{"compound": "orthorhombic Mg2Rb2Te3", "space_group": "Pnma, orthorhombic", "method": "r²SCAN+rVV10", "formation energy from the elements [eV per atom]": -1.08}
{"compound": "cubic CrIn3O6", "space_group": "Ia-3, cubic", "method": "r²SCAN+U", "formation energy from the elements [eV per atom]": -2.02}
{"compound": "YCuSi2", "space_group": "C2/m", "method": "DFT (r2SCAN)", "formation energy from the elements [eV per atom]": -0.61}
{"compound": "monoclinic ordered YTe0.2Se0.8", "space_group": "C2/m, monoclinic", "method": "r²SCAN+rVV10", "formation energy from the elements [eV per atom]": -1.93}
{"compound": "tetragonal Ru3Co4", "space_group": "I4/mmm, tetragonal", "method": "DFT (r2SCAN)", "formation energy from the elements [eV per atom]": 0.23}
{"compound": "tetragonal TiMn2O4", "space_group": "P4_322, tetragonal", "lab value": "formation enthalpy = -1750 kJ/mol, or -2.5911 eV/atom (tetragonal, 298 K)", "method": "DFT (r2SCAN)", "formation energy from the elements [eV per atom]": -2.56}
{"compound": "cubic Ga3Pt3Mg", "space_group": "Ia-3d, cubic", "method": "DFT (r2SCAN)", "formation energy from the elements [eV per atom]": -0.73}
{"compound": "rhombohedral AuAg3O2", "space_group": "R-3m, rhombohedral", "method": "DFT (r2SCAN)", "formation energy from the elements [eV per atom]": -0.14}
{"compound": "rhombohedral Sn3SrTe4", "space_group": "R-3m, rhombohedral", "method": "r²SCAN+rVV10", "formation energy from the elements [eV per atom]": -0.70}
{"compound": "tellurantimony (Sb2Te3)", "lab value": "formation enthalpy = -56.49 kJ/mol (273 K, metal solution calorimetry)", "method": "r²SCAN+rVV10", "formation energy from the elements [eV per atom]": -0.13}
{"compound": "cubic RhScTe", "space_group": "F-43m, cubic", "method": "DFT (r2SCAN)", "formation energy from the elements [eV per atom]": -1.20}
{"compound": "trigonal Re2MgBa3O9", "space_group": "P-3m1, trigonal", "method": "DFT (r2SCAN)", "formation energy from the elements [eV per atom]": -2.59}